Within rMS-RPBEl, TiW4NbC6 (P-6m2) is found to have a theoretical band gap of 0.00 eV. LaAgOSe (P4/nmm) (-1% uniaxial strain along [001]) was studied in vdW-DF2, where its theoretical band gap equals 1.07 eV. Within MS-B86bl, Cu4RhPtMg2 (I4/mmm) is found to have a theoretical band gap of 0.00 eV. Within HISS, AuTa (P4/nmm) is found to have a theoretical band gap of 0.00 eV.